Calculated properties

1. hexagonal WNbTe₄ (P-6m2): optB88-vdW E_form -0.2 eV per atom
2. zinc-blende CdS (F-43m), -1.5% biaxial strain in the (001) plane, other dimensions held: LDA strain energy Es 6.872 meV per atom, mean in-plane stress σ∥ (positive = tensile) -2.317 GPa
3. tetragonal ZrO₂, under uniaxial strain of +3% in the [110] direction: PBEsol average transverse strain -0.532 %
4. tetragonal NbVCN (P4/mmm), (001) plane strained biaxially by -2.4%: PET-OMAD-S (machine-learned potential) atomic volume 9 Å3/atom
5. Co3NiB2 (Fmm2), +1.5% uniaxial strain along [010], other dimensions held: PET-OMat-S (machine-learned potential) strain energy Es 2.504 meV per atom, longitudinal stress in uniaxial tension (+) or compression (−) 6.173 GPa
6. monoclinic Ta₂Sc₅LuO₁₄ (C2), +3.6% equibiaxial strain in (001), other strain components zero: PBEsol average distance from each atom to its closest neighbor 2.031 Å, minimum first-shell distance around O 1.914 Å, longest O–X distance (X = first-shell neighbor) 2.412 Å
7. cubic TiO₂ (Fd-3m), (001) plane strained biaxially by -2.4%: PBE+U strain energy Es 5.044 meV per atom, mean in-plane stress σ∥ (positive = tensile) -1.299 GPa
8. hexagonal RuFe₇ (P-6m2), pressure: 16 GPa: rev-vdW-DF2 density of states N(E) averaged over approximately EF ± 0.2 eV 1.098 states/eV per atom
9. Ga4Se3S (R3m): r2SCAN calculated direct gap Eg,dir 1.378 eV
10. GaAlAsSb (Pmm2), on the lattice of GaAlPSb: MACE-MPA-0 (machine-learned potential) wavenumber of the lowest-lying optical phonon at the Brillouin zone centre (negative if imaginary) 63.46 1/cm
11. trigonal CrTi₂N₃ (P-3m1), applied [1-100]–[0001] shear of +2.25%: SCAN net spin moment 0.4 μB/atom
12. rhombohedral GaB₃N₂As₂ (R3m): PBEsol lattice parameter a 3.174 Å, c 30.93 Å, density 5.171 g cm⁻³, average distance from each atom to its closest neighbor 1.750 Å